Compound; Space group; Theory; Remark; Enthalpy of formation [eV/atom]; measured
rhombohedral LaAlO3; #167; AM05; doubtful: it includes the strain energy of another functional's geometry; -3.39; formation enthalpy = -1801.6 kJ/mol, or -3.7345 eV/atom (perovskite, 298 K)
orthorhombic InB3N4; #25; PET-OMat-S (machine-learned potential); doubtful: it includes the strain energy of another functional's geometry; -0.12; -
orthorhombic Pb2SnS2Te; #44; LAK; doubtful: it includes the strain energy of another functional's geometry; -0.46; -
monoclinic ordered Sn0.5Si0.5O2; #3; PBEsol; -; -2.11; -
orthorhombic Mn5FeSn2; #38; PET-OMat-S (machine-learned potential); -; 0.09; -
Cd3F2Br4; I4/mmm; PBEsol; -; -1.24; -
Gd2NClI2; P-4m2; SevenNet-l3i5 (machine-learned potential); -; -1.21; -
hexagonal ZnS; -; revPBE; -; -0.73; ZnS (phase not stated): formation enthalpy = -206 kJ/mol, or -1.068 eV/atom (298 K)
cubic Hf3NbN4; #221; PET-OMat-S (machine-learned potential); -; -1.59; -
tetragonal Sr5Cr2VO10; #107; PBE+U; -; -2.71; -
CaMnZn; P4/nmm; PET-OMat-S (machine-learned potential); -; 0.03; -
rhombohedral CuNiF3; #167; PBE+U; -; -1.80; -
monoclinic In4BAs2Sb3; #8; PBEsol; -; 0.06; -
cubic RbPbBr3; -; SevenNet-0 (machine-learned potential); -; -1.37; -
rhombohedral GeSb2Te4; #166; r2SCAN; -; 0.04; formation enthalpy = -79.14 kJ/mol (layered tetradymite-like, 298 K, silver-saturated, extrapolated from 455-505 K, EMF of galvanic cells)
orthorhombic PtGa4; #69; PET-OMat-S (machine-learned potential); doubtful: it relaxed to a cell whose proportions differ from the given one's by over 8%; -0.30; -
orthorhombic BaTiSe2H2; #25; PBEsol; doubtful: it includes the strain energy of another functional's geometry; -0.92; -
hexagonal ScZn2Te3F; #187; PBEsol; -; -1.02; -
In4GaAs5; R3m; r2SCAN; doubtful: it includes the strain energy of another functional's geometry; -0.39; -
trigonal ordered ZnSe0.5Te0.5; #156; PBE; -; -0.56; -
Na2YTe2F; Cmmm; PBEsol; -; -1.65; -
hexagonal ordered In0.5Al0.5O; #194; PBEsol; -; -2.22; -
trigonal Nb3VC3Si; #156; PBEsol; doubtful: it includes the strain energy of another functional's geometry; -0.60; -
21R-SiC; R3m; MACE-MPA-0 (machine-learned potential); -; -0.28; SiC (phase not stated): formation enthalpy = -65 kJ/mol (298 K)